{"formula": "AlCTi2 MAX phase", "xc": "hybrid DFT (HSE06)", "calculated E_gap [eV]": 0.0, "experiment": "band gap = 0 eV (MAX phase, a metal, no gap)"}